First-principles data

Zr2InC MAX phase (P63/mmc), -1.5% biaxial strain in the (0001) plane | MACE-MPA-0 (machine-learned potential) | E_strained − E_unstrained 7.177 meV per atom | average in-plane stress (tensile positive) -4.261 GPa
rhombohedral BiFeO3 (R3c), -2% uniaxial strain along [0001] | MACE-MPA-0 (machine-learned potential) | E_strained − E_unstrained 1.960 meV per atom | stress along the uniaxial loading direction (positive for tension) -2.469 GPa